formula; space group; system; method; remark; formation energy per atom [eV per atom]
Ag5In2Sn2; #2; -; optPBE-vdW; doubtful: it includes the strain energy of another functional's geometry; 0.07
BNi2Pt; #63; -; HSE06 hybrid DFT; doubtful: it includes the strain energy of another functional's geometry; -0.24
As2BiSbSe2; #12; -; r2SCAN+D3(BJ); -; -0.13
Co2MnRu3; #38; -; SevenNet-l3i5 (machine-learned potential); -; 0.09
Rh8Ta; #139; -; N12; doubtful: it includes the strain energy of another functional's geometry; -0.24
CeCu2Mg; #194; -; N12; doubtful: it includes the strain energy of another functional's geometry; -0.06
GaHf3MnSb2Zr2; #38; -; r2SCAN meta-GGA; -; -0.50
Ga5N2P2Sb; R3m; -; r2SCAN+SOC; doubtful: it includes the strain energy of another functional's geometry; -0.13
Mo2Ga2C; P63/mmc; -; SOGGA; doubtful: it includes the strain energy of another functional's geometry; -0.21
BiNiZr; #63; two-dimensional crystal, 1-layer-thick film; BEEF-vdW; doubtful: it includes the strain energy of another functional's geometry; -0.32
GePbSe3; #10; -; PET-OMat-S (machine-learned potential); doubtful: it includes the strain energy of another functional's geometry; -0.20
N2STe2Y4; #12; -; DFT (PBEsol); -; -1.75